Calculated properties

formula & symmetry & method & calculated energy gap [eV] \\
\hline
KLaSe2 & R-3m & HSE06 hybrid DFT & 3.03 \\
Pt7Te & Fm-3m & optB88-vdW & 0.00 \\
monoclinic Sr$_5$CaAg$_4$Zn$_2$ & C2/m & HSE12 & 0.00 \\
tetragonal Ba$_5$Bi$_2$OSe & P4/mmm & SCAN0 & 1.80 \\